Computed values

r2SCAN+rVV10 for the defects, against the other code's G0W0 band edges predicts that gamma-indium sulfide [P-3m1] has a n-type doping limit below G0W0's conduction-band bottom of -0.40 eV.